Calculated properties

Task: estimate the r2SCAN result for monoclinic Fe5Pd7(40-1) [C2/m, no. 12].
Answer: work function 4.56 eV

Task: estimate the r2SCAN result for rhombohedral Ca2O16Zr7 [R-3, no. 148].
Answer: volume 12.4 Å³ per atom